compound; space group; system; functional; d(Ga–O) of the most stretched bond at tensile strain ε = 10% [Å]; d(Ga–O) of the most stretched bond at tensile strain ε = 11.2% [Å]; d(Ga–O) of the most stretched bond at tensile strain ε = 12.5% [Å]
Ga2O3; C2/m; β-gallia-type structure, axes b < c < a, β = 104°, in tension along [100], other stresses relaxed; r2SCAN; 2.296; 2.393; 2.513